DFT results

| formula | theory | remark | result | experiment |
|---|---|---|---|---|
| MoS₂ monolayer supported on Os (101̄0) | r²SCAN+rVV10 with HSE06 band edges | this method failed a lab check: a barrier's change between two contacts, against spectra | n-SBH 0.823 eV; p-SBH 1.254 eV | - |
| Ca₄Sb₂O (001) [I4/mmm] covered by ScGe₂ (010) [Cmcm] | r²SCAN+rVV10 with HSE06 band edges | this method failed a lab check: a barrier's change between two metals on one substrate | n-SBH 0.63 eV; p-SBH 0.73 eV | - |
| BaNiO₃ (101̄0) [P6₃/mmc] covered by C (0001) [P6₃/mmc] | r²SCAN+rVV10 with HSE06 band edges | this method failed a lab check: a barrier's change between two metals on one substrate | n-SBH 1.75 eV; p-SBH 1.45 eV | - |
| HfS₂ (0001) [P3̄m1] covered by Ta (110) [Im3̄m] | r²SCAN+rVV10 with HSE06 band edges | this method failed a lab check: a barrier's change between two metals on one substrate | n-SBH 0.22 eV; p-SBH 1.63 eV | - |
| Nb₃Pt–3C-SiC (110) interface | r²SCAN with HSE06 band edges | this method failed its lab check | n-SBH 0.59 eV; p-SBH 1.63 eV | - |
| SnSe₂ monolayer supported on Pb (111) | r²SCAN+rVV10 with HSE06 band edges | this method failed a lab check: a barrier's change between two contacts, against spectra | n-SBH 0.043 eV; p-SBH 1.392 eV | - |
| Re (0001)/HfO₂ (001) (baddeleyite type) stack | r²SCAN+rVV10 with HSE06 band edges | - | n-SBH 1.85 eV | - |
| Sc3CoC4 on AlN(0001) | r²SCAN with HSE06 band edges | this method failed its lab check | n-SBH 2.28 eV; p-SBH 3.33 eV | - |
| YSi on InGaAs2(110) | r²SCAN with HSE06 band edges | this method failed a lab check: a barrier's change between two contacts on one III–V crystal; this method failed a lab check: a barrier's change between two nitrides or other such compounds on Si or Ge | n-SBH -0.20 eV; p-SBH 0.72 eV | - |
| Re(0001) on Sr-ended SrHfO3(010) (orthorhombic perovskite structure) | r²SCAN+rVV10 with HSE06 band edges | - | n-SBH 2.32 eV | - |
| Si₃N₄ (101̄0) [P6₃/m] covered by Sc₅Si₃ (101̄0) [P6₃/mcm] | r²SCAN+rVV10 with HSE06 band edges | this method failed a lab check: a barrier's change between two metals on one substrate | n-SBH 3.05 eV; p-SBH 2.74 eV | - |
| AlN (112̄0) [P6₃mc] covered by HfSi₂ (010) [Cmcm] | r²SCAN+rVV10 with HSE06 band edges | this method failed a lab check: a barrier's change between two metals on one substrate | n-SBH 2.18 eV; p-SBH 3.46 eV | - |
| Al(111) on ZnO(10−10) (wurtzite structure) | r²SCAN+rVV10 with HSE06 band edges | - | n-SBH -0.36 eV | Al on ZnO: Schottky barrier for electrons = 0 eV (single crystal, nonpolar face, vacuum-cleaved) |
| WO₃ (001) [P4/nmm] covered by RuO₂ (100) [P4₂/mnm] | r²SCAN+rVV10 with HSE06 band edges | this method failed a lab check: a barrier's change between two metals on one substrate | n-SBH -0.21 eV; p-SBH 1.88 eV | - |
| ZrCo₂–4H-SiC (0001) interface | r²SCAN with HSE06 band edges | this method failed its lab check | n-SBH 1.21 eV; p-SBH 1.92 eV | - |
| PtO₂ (110) [Pnnm] covered by Ru (0001) [P6₃/mmc] | r²SCAN+rVV10 with HSE06 band edges | this method failed a lab check: a barrier's change between two metals on one substrate | n-SBH 0.99 eV; p-SBH 1.12 eV | - |